[r²SCAN] AgRuScZr (P4mm): absorptive part of the interband relative permittivity at 0.5 eV = 31, absorptive part of the interband relative permittivity at 0.75 eV = 20, absorptive part of the interband relative permittivity at 1 eV = 23, absorptive part of the interband relative permittivity at 1.25 eV = 24, absorptive part of the interband relative permittivity at 1.5 eV = 23, absorptive part of the interband relative permittivity at 2 eV = 16
[r²SCAN] Al12Y17 (I-43m): absorptive part of the interband relative permittivity at 3 eV = 13, absorptive part of the interband relative permittivity at 5 eV = 6.1